Computed values

At the PET-OMat-S (machine-learned potential) level, Ru8Si [I4/mmm] (ε_[110] = -2.4%, uniaxial) shows a volume of 13.6 Å³ per atom.
According to HISS, VZnHgGa [Pmma] has a density of states within about 0.4 eV of the Fermi level of 0.236 states/eV per atom.
At the HSE06 hybrid DFT level, PdIn2Br4Cl2 [I4/mmm] (ε_[001] = -0.5%, uniaxial) shows a calculated smallest direct gap of 1.039 eV.
At the r2SCAN meta-GGA level, NbAg2 [P6/mmm] (+2.25% shear strain between [0001] and [1-100]) shows a density of states within about 0.2 eV of the Fermi level of 0.287 states/eV per atom, a mean Fermi velocity of 5.169 10⁵ m/s, an energy relative to the unstrained cell of 1.020 meV/atom and a shear stress of 0.855 GPa.